{"formula": "Cu₈HgBe₁₅Ga₈Te₃₂", "sg": "#81", "xc": "HSEsol", "density [g/cm³]": 5.79, "energy above competing phases [meV/atom]": 18}
{"formula": "manganochromite (MnCr₂O₄)", "xc": "r2SCAN", "energy of formation [eV/atom]": -2.37}
{"formula": "MgZnTi₂O₆", "sg": "#146", "xc": "derived from HSE06, and from the study of self-trapping (r2SCAN, with the carrier's self-interaction removed), with any spin-orbit correction", "calculated band gap, with any spin-orbit shift, less the depth of the self-trapped electron's level [eV]": 3.60}
{"formula": "Zr₃SiO", "sg": "#63", "xc": "r2SCAN", "volume [Å³/atom]": 16.5}
{"formula": "Al₂SnO₅", "sg": "#63", "case": "indium replacing tin", "xc": "r2SCAN, against HSE06's band edges", "defect's acceptor level, above the valence-band top [eV]": 1.68, "defect's deepest level, from the nearer band edge [eV]": 1.68}
{"formula": "Ruddlesden-Popper SrLa₂Al₂O₇", "case": "(100) surface", "xc": "the study of adsorption in HSE06 (starting from r2SCAN's structures)", "adsorption energy of F by HSE06 [eV]": 0.564}
{"formula": "Ba₂PtO₃", "sg": "#71", "xc": "r2SCAN+rVV10", "net moment [μB/atom]": 0.00}
{"formula": "Mg₂ZnS₃", "sg": "#9", "case": "antimony replacing sulfur", "xc": "the study of a defect (r2SCAN, against HSE06's band edges)", "defect's formation energy in mid-gap, under the growth that favours it [eV]": 1.97}
{"formula": "Hf₃SnN", "sg": "#63", "case": "(011) surface", "xc": "r2SCAN", "surface energy [J/m2]": 1.78}
{"formula": "AgHgO₂", "sg": "#12", "xc": "r2SCAN", "density [g/cm³]": 9.29, "energy above competing phases [meV/atom]": 26, "cohesive energy [eV/atom]": 2.49, "states at Fermi level [per eV per atom]": 0.11}
{"formula": "Rb₂NiO₂", "sg": "#139", "xc": "r2SCAN", "density [g/cm³]": 3.85, "energy above competing phases [meV/atom]": -38, "cohesive energy [eV/atom]": 3.67}
{"formula": "SrMg₃Cd₈Te₁₂", "sg": "#1", "xc": "HSEsol", "net moment [μB/atom]": 0.00}
{"formula": "Ti4Ga3C6", "sg": "P63/mmc", "xc": "r2SCAN", "density [g/cm³]": 5.53, "energy above competing phases [meV/atom]": 255, "cohesive energy [eV/atom]": 5.96, "states at Fermi level [per eV per atom]": 0.11}
{"formula": "Ag₁₆RhSn₇Te₈S₁₆", "sg": "#1", "case": "(010) surface", "xc": "r2SCAN+rVV10", "surface energy [J/m2]": 0.52}
{"formula": "AgZnGaS₃", "sg": "#20", "case": "(011) surface", "xc": "r2SCAN", "surface energy [J/m2]": 0.46}
{"formula": "NiSnP", "sg": "#14", "case": "(010) surface, NSP calculation", "xc": "r2SCAN", "work function [eV]": 4.67}
{"formula": "Li₂HfZr₃N₆", "sg": "#12", "xc": "r2SCAN", "net moment [μB/atom]": 0.00}
{"formula": "ordered ZnTe₀.₂Se₀.₈", "sg": "#119", "xc": "r2SCAN+rVV10", "binding energy of a hydrogen-like donor [meV]": 19.1, "orbital radius of a hydrogen-like donor [Å]": 39.2, "static permittivity that screens a point charge": 9.6}
{"formula": "Tb₂Ni₂Sn", "sg": "#71", "xc": "r2SCAN", "remark": "4f moments left out", "net moment [μB/atom]": 0.00}
{"formula": "NiSnO3", "sg": "R3c", "xc": "r2SCAN+U", "volume [Å³/atom]": 11.0}
{"formula": "FePO₄", "sg": "#61", "xc": "r2SCAN+U", "shear modulus [GPa]": 13, "Young's modulus [GPa]": 24}
{"formula": "Li₂Ga", "sg": "#63", "xc": "r2SCAN+rVV10", "shear modulus [GPa]": 32, "Young's modulus [GPa]": 74}
{"formula": "Ag₂CdIn₂Sn", "sg": "#160", "xc": "r2SCAN+rVV10", "density [g/cm³]": 7.96, "energy above competing phases [meV/atom]": 52, "cohesive energy [eV/atom]": 2.74, "states at Fermi level [per eV per atom]": 0.30}
{"formula": "In4SbS3", "sg": "I4/mmm", "xc": "r2SCAN+rVV10", "bulk modulus [GPa]": 67}